| Compound | Functional | W_sep [J m-2] | Shortest interatomic distance across the interface [Å] | Interface dipole [eV] |
|---|---|---|---|---|
| cubic LiF(100)/tetragonal AgLaOS(102) junction | r2SCAN+rVV10 | 0.538 | 1.96 | -0.565 |